When amorphous indium gallium oxide (1:2 In:Ga) with one O replaced by Cl (at an O site originally bonded to Ga at 1.86 Å, Ga at 1.87 Å, Ga at 2.06 Å, Fermi level at the conduction band minimum, against ½Cl2 and ½O2) is calculated with r2SCAN (remark: a learned potential made the glass; not checked against measurements; one site in one model; includes a lasting rearrangement of the glass), the defect formation energy, q = +1 is 1.22 eV.
When H atom adsorbed on Ru(0001) at a H precoverage of 13.8 nm⁻² (1.02 nm² cell) is calculated with optB88-vdW//rev-vdW-DF2 (remark: the same calculation in rev-vdW-DF2 missed its lab check on clean surfaces), the formation energy w.r.t. H₂ gas is -0.44 eV and the adsorption energy difference from the bare surface (positive if weaker) is 0.11 eV.
When F on O's site in amorphous In-Zn oxide (In:Zn = 2:1) (at an O site originally bonded to In at 2.05 Å, In at 2.11 Å, In at 2.13 Å, Fermi level at the conduction band minimum, against ½F2 and ½O2) is calculated with HISS (remark: a learned potential made the glass; not checked against measurements; one site in one model), the defect formation energy, q = +1 is -0.83 eV and the defect formation energy, q = -1 is -0.29 eV.
When Mo(CO)3 adsorbed on Mo(110) is calculated with rev-vdW-DF2 (remark: this method missed its lab check), the formation energy ΔEf with respect to solid molybdenum and gaseous CH₄, H₂O and H₂ is 2.40 eV.
We ran rev-vdW-DF2 on TiCp adsorbed on Si-terminated TiSi(210) (axes b < c < a) (remark: this method missed its lab check) and found that its ΔEf (vs. Ti(s), CH₄(g), H₂(g)) is 4.21 eV.
When the F_O defect in amorphous InGaZnO₄ with a low mass density of 5.24 g cm⁻³ (at an O site originally bonded to Ga at 1.84 Å, Ga at 1.84 Å, Zn at 2.04 Å, Fermi level at the conduction band minimum, against ½F2 and ½O2) is calculated with HSE06 (remark: a learned potential made the glass; not checked against measurements; one site in one model), the defect formation energy, q = +1 is -0.37 eV.
When the cyclic adsorbate cyclo[CCCH₂CH₂CCCH₂CH] on an Ir(211) slab is calculated with rev-vdW-DF2 (remark: this method missed its lab check), the ΔEf [CH₄(g)/H₂(g) reference] is 6.71 eV.
We ran r2SCAN on interstitial Cl in amorphous In-Ga-Zn oxide (In:Ga:Zn = 3:2:1) (at a site where it rests at charge -1 as a chloride ion, with Cl bonded to In at 2.47 Å, In at 2.57 Å, In at 2.82 Å, Fermi level at the conduction band minimum, against ½Cl2) (remark: a learned potential made the glass; not checked against measurements; one site in one model) and found that its defect formation energy, q = -1 is -0.58 eV.
We ran rev-vdW-DF2 on adsorbed cyclic CH(Si)CHCHCHCH on the CoSi₂(110) surface exposing both Co and Si (remark: this method missed its lab check) and found that its reaction energy to form it from the gases SiH₄, CH₄ and H₂ is 4.76 eV.
We ran HSE06 (relaxed in HSE06) on Cl interstitial in 10:1:1 (In:Ga:Zn) amorphous In-Ga-Zn oxide (mean over sites, Fermi level at the conduction band minimum, against ½Cl2) (remark: a learned potential made the glass; not checked against measurements) and found that its defect formation energy, q = -1 is -0.53 eV.
We ran HSE06 on vacant O site near the boundary between non-crystalline HfO₂ and non-crystalline InGa₃Zn₂O₈ (4.0 Å into the amorphous InGa3Zn2O8 from interface 2, at a site bonded to 1 Ga + 3 In, Fermi level at the VBM of amorphous InGa3Zn2O8, against O2 molecules) (remark: one site in one model; includes a wider rearrangement of the stack; not converged with the cell's size; a lower structure may be missing; not checked against measurements) and found that its formation energy (q = +2) is -3.08 eV.
When Si(CH3)2(OCH(CH2N(CH3)2)(CH3)) adsorbed on Cu(111) is calculated with rev-vdW-DF2 (remark: this method missed its lab check), the formation energy with respect to gaseous CH₄, NH₃, H₂O, SiH₄ and H₂ is 3.06 eV.